Simulation summary

According to r²SCAN+rVV10, a single Ru adatom on Cu(111) with Co in a quarter of its top layer (remark: this method missed its lab check on metal adatoms; the added element's arrangement is assumed) has an atomic adsorption energy with respect to the isolated atom (negative means binding) of -4.141 eV.
At the GGA-PBEsol level, a single Ru adatom on Ta(110) with Zn in a quarter of its top layer (remark: the same calculation in r2SCAN+rVV10 missed its lab check on metal adatoms; the added element's arrangement is assumed) shows an atomic adsorption energy with respect to the isolated atom (negative means binding) of -7.494 eV.
At the r²SCAN+rVV10 level, an isolated Cu adatom on Ru(0001) covered with 0.25 ML of S (remark: this method missed its lab check on metal adatoms; the added element's arrangement is assumed) shows an atomic adsorption energy with respect to the isolated atom (negative means binding) of -3.402 eV.
At the rev-vdW-DF2 level, a single copper adatom on the chlorine-terminated (111) surface of silicon (one chlorine atom per top-layer atom) (remark: the same calculation in r2SCAN+rVV10 missed its lab check on metal adatoms) shows an atomic adsorption energy with respect to the isolated atom (negative means binding) of -1.701 eV.
According to r²SCAN+rVV10, Ir adatom (single) on Ir(111), top layer Ir_3Zn in composition (remark: this method missed its lab check on metal adatoms; the program warned about an electronic state; the added element's arrangement is assumed) has an atomic adsorption energy with respect to the isolated atom (negative means binding) of -5.941 eV.
At the RPBE level, a single Ir adatom on W(110) under 1.5% of biaxial compression (remark: the same calculation in r2SCAN+rVV10 missed its lab check on metal adatoms) shows an atomic adsorption energy with respect to the isolated atom (negative means binding) of -7.044 eV.
At the r²SCAN+rVV10 level, a lone Ru adatom on Mo(110) with 0.5 ML of O preadsorbed at threefold hollows in a (2×1) pattern (remark: this method missed its lab check on metal adatoms; the adatom is metastable, as it's lower once it enters or rearranges the surface) shows an atomic adsorption energy with respect to the isolated atom (negative means binding) of -4.685 eV.